Simulation summary

| Compound | Symmetry | Method | Remark | Energy of mixing from Al5P3As2 and Al5Sb3As2 in the Imm2 structure [meV/atom] |
|---|---|---|---|---|
| triclinic Al5 As2 P2 Sb1 | P1 | DFT (r2SCAN) | doubtful: it includes the strain energy of another functional's geometry | 16.95 |